With PET-OMat-S (machine-learned potential), we obtain for Ni3Zr2Hf in Amm2 a Hill-averaged shear modulus G_H of 40.02 GPa and a Hill Young's modulus E_H of 109.7 GPa.